Within DFT-r2SCAN, La9B3C6I5 (space group Pmmn, No. 59) is found to have a shear modulus of 26 GPa and a Young's modulus of 67 GPa.
Within DFT-r2SCAN, AlTiSbO6 (space group Pnc2, No. 30) is found to have a net moment of 0.00 μB per atom.